O vacancy with 2 added Cl atoms near the amorphous HfO$_{2}$/amorphous In$_{2}$O$_{3}$ interface, a-In$_{2}$O$_{3}$ side of interface 1, d = 0.6 Å by HISS (remark: one site in one model; a metastable level in HSE06; includes a wider rearrangement of the stack; the same calculation in HSE06 missed its lab check) -> E$_{t}$ − E$_{v}$ (+2/+1), a-In$_{2}$O$_{3}$ 1.79 eV, E$_{t}$ − E$_{v}$ (+1/0), a-In$_{2}$O$_{3}$ 1.46 eV